Simulation summary

PET-OMat-S (machine-learned potential) gives ScTaMnCo (P4mm) a shear modulus (Hill average) of 70.34 GPa, a Young's modulus (Hill average) of 183.0 GPa, an elastic constant C11 of 286.9 GPa, an elastic constant C12 of 110.4 GPa, an elastic constant C13 of 82.08 GPa and an elastic constant C33 of 261.4 GPa.
PBEsol predicts that NiCo2As2Cl2 (Cm) (+1.5% shear strain between [010] and [001]) has a mean distance to the nearest neighbour of 2.208 Å, a shortest distance from As to its first shell of neighbours of 2.166 Å and a longest distance from As to its first shell of neighbours of 2.455 Å.